We ran ωB97M-V/SMD//B3LYP-D4 with no outer waters on [Hf(C₄H₆NO₄)(OH)₃(H₂O)₂] (solvent: water) (distorted octahedral, singlet, ligand bound by 1 carboxyl O, protonated at amine N; ligand, in any protonation state: L-aspartate) and found that its partial charge on Hf from IAO population analysis is 1.72 e, its intrinsic atomic orbital charge on the L-aspartate ligand is -0.48 e, its average IAO charge per water ligand is 0.11 e, its average intrinsic atomic orbital (IAO) charge per OH ligand is -0.48 e and its max q_IAO(H) is 0.431 e.